| formula | symmetry | system | method | remark | result |
|---|---|---|---|---|---|
| TiC | No. 225 | titanium-site cadmium (CdTi) | RPBE on r2SCAN geometries | not checked against measurements | solution energy of Cd relative to bulk Cd and bulk Ti 7.69 eV |
| aqueous conversion of [Hg(C3H2O4)2(H2O)2]²⁻ (trigonal bipyramidal, singlet, ligand bound by 3 carboxyl O) to [Hg(C3H2O4)2(H2O)2]²⁻ (square pyramidal, singlet, ligand bound by 3 carboxyl O) | - | ligand, in any protonation state: malonate | ωB97M-V/SMD//B3LYP-D4 with 12 explicit outer waters and a learned potential's vibrations | not checked against measurements; unsure by about 10 kJ/mol | ΔG°(25 °C) 5.0 kJ mol⁻¹ |
| Si–N bond cleavage in the silicon nitride cluster model Si(NH2)(OH)2-NHSiH3 by HF with HCl in aqueous solution | - | 3 additional explicit water molecules, 1 M preassociated etchant, associative pathway | ωB97M-V/C-PCM//B3LYP-D4 | this method missed its lab check; in ωB97M-V/SMD it lies below a neighboring minimum, so is no barrier from that side | ΔG‡(TS2, H transfer) measured from the separated reactants at 25 °C -55.1 kJ mol⁻¹ |
| amorphous In-Ga mixed oxide with a molar In-to-Ga ratio of 1:2 | - | O atom (bonded to 1 In and 3 Ga; 3.11 Å from the defect) at interstitial H (charge -1; as a hydroxyl; nearest metals Ga at 2.5 Å, Ga at 2.6 Å, In at 2.8 Å, In at 3.0 Å and In at 3.1 Å) | HSE06 on r2SCAN geometries | such values missed their lab check; a learned potential made the glass; metals trap two of the electrons, and in HSE06 such forms are almost never as stable as charge +1; includes a lasting rearrangement of the glass | ¹⁷O quadrupolar coupling constant C_Q 2.88 MHz |
| amorphous In-Zn oxide (In:Zn = 2:1) | - | O atom (bonded to 4 In; 3.65 Å from the defect) at an O vacancy holding one H (charge -1; as H on metal; the missing O was bonded to 3 In and 1 Zn; nearest metals In at 1.9 Å, In at 2.1 Å, In at 2.6 Å, Zn at 2.7 Å and In at 2.9 Å) | HSE06 on r2SCAN geometries | such values missed their lab check; a learned potential made the glass; it may ionize in a larger cell; metals trap two of the electrons, and in HSE06 such forms are almost never as stable as charge +1 | ¹⁷O quadrupolar coupling constant C_Q 1.82 MHz |
| HfN | No. 225 | Ge_Hf at the (111) CTB with a cation twin plane | PBEsol on r2SCAN geometries | not checked against measurements; the reference site may not be converged | segregation energy at the site closest to the fault plane (negative = bound) 0.073 eV |
| ZnInGaO4 | No. 160 | indium-site lead (PbIn), ordered structure, charge state +1, phonon-carrier scattering neglected, defect concentration 1×10²⁰ cm⁻³, directionally averaged | r2SCAN + T-matrix and Boltzmann transport | this method missed its lab check on dopants that give free carriers; the defect's scattering is probably a little low; the real, disordered material conducts heat much less well; probably a little high, from the phonon mesh | lattice thermal conductivity reduction at 300 K 12 %; thermal resistivity increment ΔW (300 K) 5.7 m K/kW |
| amorphous In-Ga mixed oxide with a molar In-to-Ga ratio of 1:5 | - | Ga atom (bonded to 3 O and 1 H; to 4 O without the defect; 1.63 Å from the defect) at an O vacancy holding one H (charge +1; as H on metal; the missing O was bonded to 1 In and 2 Ga; nearest metals Ga at 1.6 Å, Ga at 2.0 Å, In at 2.5 Å, Ga at 3.3 Å and Ga at 3.6 Å) | r2SCAN | not checked against measurements; a learned potential made the glass; without the cell's charged background, about 0.2 eV higher per unit of positive charge; with the core hole its sign may differ | Ga 1s BE shift (initial state only) vs. mean Ga BE of the defect-free film 0.30 eV; initial-state ΔBE(Ga 1s) vs. the same atom without the defect 0.80 eV |
| quartz (SiO2) | No. 154 | hafnium–copper defect pair (Hf_{Si}–Cu_{i}), charge +2, spin 1/2, about C1 symmetry, nucleus: Si with 4 O at 1.57 to 1.68 Å, 2.77 Å from the atom with the most spin | HSE06 | - | net spin within the atom's Voronoi cell 0.000 electrons; N_d↑ − N_d↓ in the atom's PAW sphere -0.001 electrons |
| amorphous In-Ga-Zn-O (In:Ga:Zn = 1:2:1) | - | O atom (bonded to 1 In and 2 Ga; 3.88 Å from the defect) at an O vacancy holding two H (charge 0; as two H on metals; the missing O was bonded to 1 In, 1 Ga and 1 Zn; nearest metals Zn at 1.8 Å, Ga at 2.1 Å, In at 2.6 Å, Ga at 3.1 Å and Ga at 3.2 Å) | r2SCAN | not checked against measurements; a learned potential made the glass; with the core hole its sign may differ | O 1s BE shift (initial state only) vs. mean O BE of the defect-free film -0.17 eV; initial-state ΔBE(O 1s) vs. the same atom without the defect -0.04 eV |
| GeO2 (amorphous) | - | reaction Ge-O + HBr → Ge-Br + H-O of one molecule with one Ge-O bond, one representative site, d(Ge–O) = 1.76 Å, ∠Ge–O–Ge = 116°, attacked Ge bound to 4 O, leaving O to 2 Ge | PBE0-D3(BJ) on r2SCAN+rVV10 geometries | a learned potential made the glass; the highest of 2 saddles; the attacked bond doesn't fully break | calculated electronic gap of the cell at k = 0 in the transition state (TS) 4.06 eV |
| V_N near the Al2O3/Al0.25Ga0.75N(0001) interface | - | 0.9 Å into the Al0.25Ga0.75N from interface 2, the N face, (000-1), of Al0.25Ga0.75N against Al2O3, at a site bonded to 1 Al + 3 Ga, Fermi level at the VBM of Al0.25Ga0.75N, against N2 molecules | HSE06 | one site in one model; not checked against measurements | formation energy (q = +2) -1.07 eV; formation energy (q = +1) -0.07 eV; formation energy (q = 0) 3.59 eV; formation energy (q = -1) 7.64 eV |
| GaAlAs2 (P-4m2) doped with magnesium to 6.8×10²⁰ cm⁻³ (6.25% of the aluminum sites) | - | chemically ordered alloy, periodic neutral impurities, r2SCAN lattice of the undoped host, spin-orbit coupling neglected | HSE06 on r2SCAN geometries | this method missed its lab check | optical mass for E ∥ c in the rigid-band model of the undoped crystal at matched hole density 0.467 m_e; optical effective mass in the plane normal to c of the pure host with the Fermi level rigidly shifted to give the same hole density 0.471 m_e |
| alpha-Al2O3 | No. 167 | magnesium–zirconium defect pair (MgAl–ZrAl), charge -1, spin 1/2, about C1 symmetry, nucleus: Al with 6 O at 1.78 to 2.00 Å, 3.62 Å from the atom with the most spin | r2SCAN on HSE06 geometries | the isotropic part lacks core polarization | a_iso(²⁷Al) 28.0 MHz; b(²⁷Al) = (A_∥ − A_iso)/2 1.21 MHz |
| protonolysis reaction NbF2I3(g) + HI(g) → NbFI4(g) + HF(g) | - | - | r2SCAN-D4//ωB97X-D3(BJ) | the same calculation in ωB97M-V missed its lab check on activation energies; the saddle lies below the separated products | H(TS) − H(separated reactants) at 298 K on the singlet (S = 0) surface 48.2 kJ mol⁻¹ |
| the reaction CH3CH2OH* → CH3CH2O* + H* on Ru(0001) precovered with 1.3 hfac per nm² | - | 1.59 nm² cell, hfac: hexafluoroacetylacetonate | harmonic transition-state theory on r2SCAN+rVV10//rev-vdW-DF2 | the same calculation in rev-vdW-DF2 missed its lab check on clean surfaces' barriers; the barrier may be too high, as the path starts above the reactants' lowest state | log10(k_f/s⁻¹) at 200 °C 2.6; log10(k_f/s⁻¹) at 300 °C 4.5; log10(k_f/s⁻¹) at 400 °C 5.8; log10 of the reverse rate constant in s⁻¹ at 300 °C, per site at unit coverages -1.1 |